Simulation summary

compound; symmetry; case; functional; remark; result; experiment
Ni₂VCr₃O₈; Cm, #8; -; PBE+U; -; "unit cell dimension a 10.26 angstrom; length of lattice vector b 6.059 angstrom; length of lattice vector c 6.047 angstrom; β (conventional cell) 125.8 degrees"; -
Cr₄C₃N; Pm3̄m, #221; keeping the Nb₄C₃N lattice; DFT (LDA); -; net magnetization 0.99 μ_B/atom; -
Ni2Ge; P63/mmc; +2% biaxial strain in the (0001) plane; WC; -; "N(E) within ~0.2 eV of EF 0.627 states/eV per atom; strain energy per atom 10.89 meV per atom; mean in-plane normal stress in the tension-positive convention 7.563 GPa"; -
VWO₅; I4mm, #107; -; DFT-PBE; doubtful: it includes the strain energy of another functional's geometry; formation energy per atom -2.12 eV/atom; -
Mn₃CuF₈; P2/m, #10; -; AM05; -; maximum local spin moment 4.557 μ_B; -
Al₃PAsSb; P3m1, #156; at 4 GPa; DFT-PBE; -; atomic volume 23.3 Å³ per atom; -
GaAl₂As₃; Imm2, #44; uniaxial [100] strain of -2.4%; MACE-MPA-0 (machine-learned potential); -; "strain energy per atom 4.175 meV per atom; σ_uniaxial (tensile > 0) -2.365 GPa"; -
Hf₃VO₈; Pmm2, #25; -; WC; doubtful: it includes the strain energy of another functional's geometry; formation energy per atom -3.29 eV/atom; -
Li₂CSe₃; P6₃/mcm, #193; -; DFT-r2SCAN; -; formation energy per atom -0.40 eV/atom; -
YbReMnSb₂; P3m1, #156; uniaxial [0001] strain of -0.75%; DFT-PBE; 4f moments left out; net magnetization 0.48 μ_B/atom; -
InGa2PAs2; Imm2; -2% biaxial strain in the (001) plane; PET-OMAD-S+D3(BJ) (machine-learned potential); -; atomic volume 22.4 Å³ per atom; -
TaVSe₅; Cmmm, #65; -; LAK; -; theoretical energy gap 0.00 eV; -
lithium bismuthate (LiBiO₃); R3̄c, #167; -; BLYP; doubtful; hole effective mass mh* harmonically averaged over directions 3.063 m0; -
L21 MnCo₂Ge; -; -; DFT-PBEsol; -; "N(E) within ~0.2 eV of EF 0.313 states/eV per atom; mean Fermi speed 5.140 10⁵ m/s; spin polarization near the Fermi level 96.85 %; maximum local spin moment 2.994 μ_B"; ordered moment = 3.6 μB (L21, for Mn)
YAl₃C₃; P6₃/mmc, #194; -; optB88-vdW; -; theoretical energy gap 0.00 eV; -
Ge₉Sn₂Si; Cm, #8; uniaxial [001] strain of +1.5%; DFT (LDA); -; "unit cell dimension a 7.043 angstrom; length of lattice vector b 12.15 angstrom; length of lattice vector c 7.140 angstrom; crystallographic density Dx 5.319 g cm⁻³; mean NN distance 2.447 angstrom; minimum first-shell coordination distance d_min of Sn 2.578 angstrom"; -
TaNbO₅; C2/m, #12; uniaxial [010] strain of -1.2%; DFT-PBEsol; -; "hole effective mass mh* harmonically averaged over directions 1.906 m0; strain energy per atom 3.311 meV per atom; σ_uniaxial (tensile > 0) -5.457 GPa"; -
GeCrTe₃; -; 2D slab; DFT-HSE06; -; theoretical energy gap 1.05 eV; -
Cr₂MoCN₂; Amm2, #38; at 6 GPa; DFT-PBE; -; DOS at EF 0.592 states/eV per atom; -
fluorite CdF2; Fm-3m; -; DFT-PBE; -; "GH 27.07 GPa; aggregate Young's modulus Y (VRH) 74.07 GPa; elastic constant C11 163.1 GPa; elastic constant C12 59.10 GPa; elastic constant C44 16.92 GPa"; shear modulus = 33.01 GPa (fluorite, 295 K, Hill average of single-crystal constants, ultrasonic pulse), C11 = 186 GPa (fluorite, single crystal, 300 K, ultrasonic), C12 = 67 GPa (cubic), C44 = 22 GPa (fluorite, single crystal, 295 K)
Cd2SSe; P3m1; -; DFT-PBEsol; -; "crystallographic density Dx 5.263 g cm⁻³; mean NN distance 2.567 angstrom; unit cell dimension a 4.215 angstrom; length of lattice vector c 20.67 angstrom; mean distance between the cadmium site and the 4 closest atoms 2.583 angstrom"; -
CrB-type yttrium monosilicide; -; -; DFT-PBE; -; "N(E) within ~0.2 eV of EF 0.537 states/eV per atom; mean Fermi speed 4.284 10⁵ m/s"; -
V₉Tc₄P; P6₃/mmc, #194; -; DFT-PBE; -; formation energy per atom -0.09 eV/atom; -
HfCo₆Ge₄Si₂; P6̄m2, #187; -; DFT-r2SCAN; -; "unit cell dimension a 4.960 angstrom; length of lattice vector c 7.582 angstrom; crystallographic density Dx 9.032 g cm⁻³; mean NN distance 2.390 angstrom; minimum first-shell coordination distance d_min of Si 2.360 angstrom; longest Si–neighbour distance in the first coordination sphere 2.369 angstrom"; -
GeSi₃O₈; C2, #5; uniaxial [010] strain of -1.5%; PET-MAD-S 1.6 (machine-learned potential); -; "strain energy per atom 0.472 meV per atom; σ_uniaxial (tensile > 0) -0.708 GPa"; -
Sc2Pt3Si2; Pbam; -; DFT-PBE; -; theoretical energy gap 0.00 eV; -
MgZn₄O₅; C2/m, #12; uniaxial [001] strain of +0.75%; r2SCAN+D4; doubtful; hole effective mass mh* harmonically averaged over directions 0.891 m0; -
B2 RuGa; Pm3̄m, #221; -; DFT-PBEsol; without LO-TO splitting; top zone-centre optical mode 223 1/cm; -
Ta₃V₂Rh₅B₅; Pmmn, #59; -; DFT-PBE; -; maximum local spin moment 0.000 μ_B; -
Mo₆CoPt; Pm3̄, #200; -; DFT-PBE; -; theoretical energy gap 0.00 eV; -
InB3N4; P-6m2; -; rVV10; -; formation energy per atom 0.83 eV/atom; -
NiPd; Pm3̄m, #221; -; DFT-PBE; -; "crystallographic density Dx 10.29 g cm⁻³; mean NN distance 2.586 angstrom; unit cell dimension a 2.986 angstrom; minimum pair distance r_min around Pd sites 2.586 angstrom"; -